DFT results

freestanding (101)-oriented tetragonal HfO2 (P42/nmc) thin film with a thickness of 3 cation layers, 3.6 x 3.6 x 5.2 Å reference cell for hkl, uncovered surfaces / one-shot HSE06 on r2SCAN+rVV10 orbitals and geometries (remark: not checked against measurements) / surface energy (mean of both faces) 1.19 J/m2 / energy relative to the bulk monoclinic (P21/c) phase 710.1 meV per cation / energy of the crystal that it was cut from relative to the bulk monoclinic (P21/c) phase 155.5 meV per cation
clean Sb-terminated Si(001)-(2×1), reaction Ge (adatom) + Sb (top layer) → Ge (top layer) + Sb (adatom) (an adatom's exchange into the top layer), cell cross-section 2.36 nm² parallel to the surface / transition-state theory on RPBE//r2SCAN+rVV10 (remark: not checked against measurements) / log10 of the rate constant of crossing the barrier in s⁻¹ (400 °C) 7.0 / log10 of the rate constant of crossing the barrier in s⁻¹ (600 °C) 8.2 / log10 of the rate constant of crossing the barrier in s⁻¹ (800 °C) 9.0 / log10 of the rate constant of crossing the barrier in s⁻¹ (1000 °C) 9.6
isolated neutral Na–Na atom pair, lowest state found, classical two-body scattering using the repulsive portion of V(R), COM collision energy / scalar-relativistic Hartree-Fock (remark: not checked against measurements) / momentum-transfer cross section (at 100 eV) 2.32 Å² / momentum-transfer cross section (at 300 eV) 1.17 Å² / momentum-transfer cross section (at 1000 eV) 0.469 Å² / momentum-transfer cross section (at 3000 eV) 0.187 Å²
quartz (silicon dioxide) [P3_221], Au interstitial defect, defect charge of +1 / DFT-r2SCAN / Bader charge of O (mean over 2 atoms 2.1 Å from the defect's centre) -1.50 e / Bader charge of O (mean over 4 atoms 2.7 Å from the defect's centre) -1.62 e / Bader charge of Si (mean over 4 atoms 2.9 Å from the defect's centre) 3.23 e / Bader charge of O (mean over 2 atoms 3.2 Å from the defect's centre) -1.61 e / Bader charge of Si (mean over 2 atoms 3.3 Å from the defect's centre) 3.23 e / Bader charge of O (one atom 3.5 Å from the defect's centre) -1.61 e
TaF5 on Ru(0001) precovered with 0.25 ML O in hcp sites, (2×2) cell, molecularly adsorbed at 0.99 per nm² / r2SCAN+rVV10 / shortest bond from adsorbate F to surface Ru 2.21 Å / shortest bond from adsorbate Ta to surface O 2.09 Å / largest change in Ta-F bond length on adsorption 0.136 Å
[Ir(NH3)3(H2O)3]3+ cation in aqueous media, singlet state, octahedral geometry / B3LYP-D4/C-PCM with no outer waters / O-H bond length of the most positive H 0.974 Å / zero-point energy 520.7 kJ/mol / coordination number of Ir 6
O interstitial in low-density amorphous InGaZnO4 (4.75 g/cm³), site with a peroxo bridge for q = 0, linking two Ga (1.90, 1.95 Å) on one O to Zn (2.07 Å) and In (2.33 Å) on the other / HSE06 (relaxed in HSE06) (remark: a learned potential made the glass; not checked against measurements, and a related check on crystals missed; one site in one model) / transition level below conduction band (0/-1) 0.94 eV / transition level below conduction band (-1/-2) 1.26 eV / transition level above valence band (0/-2) 1.67 eV / transition level above valence band (0/-1) 1.83 eV / transition level above valence band (-1/-2) 1.51 eV
RhCl(CO)* dissociation to Rh(CO)* + Cl* on the RhAl(110) surface exposing both Al and Rh / harmonic transition-state theory on optB88-vdW//rev-vdW-DF2 (remark: the same calculation in rev-vdW-DF2 missed its lab check on barriers) / log10 of the forward rate constant in s⁻¹ (200 °C) 6.7 / log10 of the forward rate constant in s⁻¹ (300 °C) 7.8 / log10 of the forward rate constant in s⁻¹ (400 °C) 8.5 / log10 of the backward rate constant in s⁻¹ (300 °C, per site at unit coverages) 9.9